PBEsol run on MgZr₂O₅ (space group No. 63), (001) facet, 5.2 Å thick film finished: surface formation energy = 1.69 J/m2
PBEsol run on TaSiC₂ (space group No. 186), (112̄0) facet, 8.0 Å thick film finished: surface formation energy = 2.06 J/m2
r²SCAN run on SnO₂ (space group No. 154), (0001) facet, 10.4 Å thick film finished: surface formation energy = 0.68 J/m2
PET-OMat-S (machine-learned potential) run on CeFeNiSi (space group No. 63), (001) facet, 4.0 Å thick film finished: surface formation energy = 1.49 J/m2
PBEsol run on CuAl₃ (space group No. 12), (010) facet, 7.0 Å thick film finished: surface formation energy = 1.16 J/m2
PBEsol run on zincblende HfC, (110) facet, 14.1 Å thick film finished: surface formation energy = 2.14 J/m2; vs experimental value: HfC (phase not stated): mean surface energy = 2.13 J/m² (1723 K, multiphase equilibrium)
PBE run on L12 Pd₃Fe, (111) facet, 8.8 Å thick film (remark: doubtful: it includes the strain energy of another functional's geometry) finished: surface formation energy = 1.53 J/m2
LDA run on Hg₄ZnTe₅ (space group No. 44), (100) facet, 9.0 Å thick film finished: surface formation energy = 0.28 J/m2
PBE run on Ag (space group No. 225), (001) facet, 6.1 Å thick film (remark: doubtful: it includes the strain energy of another functional's geometry) finished: surface formation energy = 0.79 J/m2; vs experimental value: Ag (Fm-3m): mean surface energy = 1.14 J/m² (crystal-vapor)
PBE run on Cu₃AlIn₂O₆ (space group No. 12), (010) facet, 14.2 Å thick film (remark: doubtful: it includes the strain energy of another functional's geometry) finished: surface formation energy = 1.05 J/m2
PET-OMAD-S (machine-learned potential) run on Sc₃Al₂N₅ (space group No. 12), (100) facet, 13.2 Å thick film finished: surface formation energy = 2.98 J/m2
LDA run on CaPd₂Si₂ (space group No. 139), (100) facet, 8.3 Å thick film finished: surface formation energy = 1.54 J/m2
PBEsol run on CGeSi₄ (space group No. 44), (010) facet, 7.2 Å thick film finished: surface formation energy = 1.16 J/m2
PBE run on PdTe₂ (space group No. 205), (001) facet, 10.0 Å thick film finished: surface formation energy = 0.25 J/m2
r²SCAN run on B20 CoGe (space group P213), (001) surface, 9.3 Å film finished: surface formation energy = 1.14 J/m2
r2SCAN+D4 run on MgZn4O5 (space group C2/m), (100) surface, 17.4 Å film finished: surface formation energy = 2.46 J/m2
RPBE run on C54 TiSi2 (space group Fddd), (001) surface, 6.4 Å film (remark: doubtful: it includes the strain energy of another functional's geometry) finished: surface formation energy = 1.75 J/m2
PET-MAD-S 1.6 (machine-learned potential) run on KNi2Se2 (space group I4/mmm), (100) surface, 7.8 Å film finished: surface formation energy = 0.32 J/m2
MS2 run on In3PAsSb (space group P3m1), (11-20) surface, 4.3 Å film (remark: doubtful: it includes the strain energy of another functional's geometry) finished: surface formation energy = 0.42 J/m2
Stillinger-Weber (force field) run on Cd₂SSe (space group No. 160), (112̄0) facet, 8.4 Å thick film finished: surface formation energy = 0.84 J/m2
PET-OMAD-S (machine-learned potential) run on MoSiC₂ (space group No. 160), (112̄0) facet, 6.2 Å thick film finished: surface formation energy = 2.15 J/m2
PBE run on Fe2Si (space group P-3m1), (10-10) surface, 13.6 Å film finished: surface formation energy = 2.14 J/m2
PBEsol run on α-CdSO4 (space group Pmn21), (100) surface, 13.2 Å film (remark: doubtful: it includes the strain energy of another functional's geometry) finished: surface formation energy = 0.39 J/m2
PBE run on fluorite-type AuAl₂, (110) facet, 10.7 Å thick film finished: surface formation energy = 1.13 J/m2
SevenNet-l3i5 (machine-learned potential) run on SrZrO3 (space group Pnma), (001) surface, 11.5 Å film finished: surface formation energy = 1.02 J/m2
r²SCAN run on altaite (PbTe), (110) facet, 13.9 Å thick film (remark: doubtful: it includes the strain energy of another functional's geometry) finished: surface formation energy = 0.31 J/m2
WC run on Li₃Cl₂I (space group No. 139), (110) facet, 13.7 Å thick film finished: surface formation energy = 0.03 J/m2
LDA run on CoFe (space group No. 65), (010) facet, 10.0 Å thick film (remark: doubtful: it includes the strain energy of another functional's geometry) finished: surface formation energy = 2.81 J/m2
optB86b-vdW run on TiMo (space group No. 65), (100) facet, 6.3 Å thick film (remark: doubtful: it includes the strain energy of another functional's geometry) finished: surface formation energy = 2.85 J/m2
MACE-MPA-0 (machine-learned potential) run on PbI₂ (space group No. 136), (001) facet, 11.8 Å thick film finished: surface formation energy = 0.15 J/m2
non-SCC DFTB (tight binding) run on β-Si3N4 (space group P63/m), (0001) surface, 4.3 Å film finished: surface formation energy = 1.64 J/m2; vs experimental value: Si3N4 (phase not stated): mean surface energy = 1.8 J/m² (powder, clean, not oxidised)
vdW-DF-C09 run on Ni₃In₂Bi₂ (space group No. 12), (001) facet, 5.1 Å thick film finished: surface formation energy = 1.10 J/m2